1. gas-phase formation of CoClI and SiH2ClI from CoCl2 and SiH2I2 via ligand exchange: ωB97X-D3(BJ) activation entropy at 298 K and 1 bar (from separated reactants, quartet path) -159.9 J/(mol K), zero-point contribution to the activation enthalpy (from separated reactants, quartet path) 2.3 kJ/mol
2. protolytic ligand substitution of HfI4(g) with CH3CH(CH3)OH(g) that produces Hf(CH3CH(CH3)O)I3(g) and releases HI(g): ωB97X-D3(BJ) activation entropy at 298 K and 1 bar (from separated reactants, singlet path) -164.2 J/(mol K), zero-point contribution to the activation enthalpy (from separated reactants, singlet path) -13.9 kJ/mol
3. gas-phase formation of Mo(C2H5)I3 and Zn(C2H5)I from MoI4 and Zn(C2H5)2 via ligand exchange: ωB97X-D3(BJ) activation entropy at 298 K and 1 bar (from separated reactants, triplet path) -193.4 J/(mol K), zero-point contribution to the activation enthalpy (from separated reactants, triplet path) 4.5 kJ/mol
4. gas-phase ligand exchange Hf(N(CH3)2)3Cp + SiH2Cl2 → Hf(N(CH3)2)2CpCl + SiH2ClN(CH3)2: ωB97X-D3(BJ) activation entropy at 298 K and 1 bar (from separated reactants, singlet path) -237.9 J/(mol K), zero-point contribution to the activation enthalpy (from separated reactants, singlet path) 15.7 kJ/mol
5. gas-phase formation of Mo(C2H5)2Cl2 and Zn(C2H5)Cl from Mo(C2H5)Cl3 and Zn(C2H5)2 via ligand exchange: ωB97X-D3(BJ) activation entropy at 298 K and 1 bar (from separated reactants, triplet path) -214.9 J/(mol K), zero-point contribution to the activation enthalpy (from separated reactants, triplet path) 3.1 kJ/mol
6. the gas-phase oxidative addition IrH(CO)3 + CH3CH2I → IrH(C2H5)I(CO)3: ωB97X-D3(BJ) activation entropy at 298 K and 1 bar (from separated reactants, singlet path) -175.0 J/(mol K), zero-point contribution to the activation enthalpy (from separated reactants, singlet path) 1.5 kJ/mol
7. gas-phase protolysis of the iridium precursor Ir(acac)(cod) by HCOOH to give Ir(HCOO)(cod) + Hacac (enol), Hacac: acetylacetone (enol), acac: acetylacetonate, cod: 1,5-cyclooctadiene: ωB97X-D3(BJ) activation entropy at 298 K and 1 bar (from separated reactants, singlet path) -174.2 J/(mol K), zero-point contribution to the activation enthalpy (from separated reactants, singlet path) -7.5 kJ/mol
8. gas-phase addition WOF4 + SiCl(CH3)3 → W(Si(CH3)3(O))ClF4: ωB97X-D3(BJ) activation entropy at 298 K and 1 bar (from separated reactants, singlet path) -179.7 J/(mol K), zero-point contribution to the activation enthalpy (from separated reactants, singlet path) 3.6 kJ/mol